DFT results

DFT-r2SCAN gives a K2SrNb6Cl18(10-11) slab (R-3, no. 148) (Cl-terminated, with 2 Cl beneath, from the bulk band edges) an E_vac − E_VBM of 5.19 eV.
DFT-r2SCAN predicts that a Pd5SnSi(001) slab (P4/mmm, no. 123) (terminated by 2 Pd, with Si beneath) has a WF of 4.77 eV.